Calculated properties

Sr2BeP2 (#36), (100) face, t_film = 3.9 Å; DFT-r2SCAN; mean distance to the nearest neighbour 2.346 Å; distance between the film's outermost nuclei 4.557 Å; shortest distance between two atoms 1.956 Å
W5Mo3 (P4/mmm), (110) surface, 6.7 Å film; DFT-HSE06 (remark: doubtful: it includes the strain energy of another functional's geometry); surface energy 3.68 J/m²
FeZn2Al6 (#189); DFT-HSE06; calculated band gap 0.00 eV
SrMgPdAg (#160), Ni atom occupying a Pd lattice site, sublattice concentration 1/8; r²SCAN+rVV10; substitution energy 1.47 eV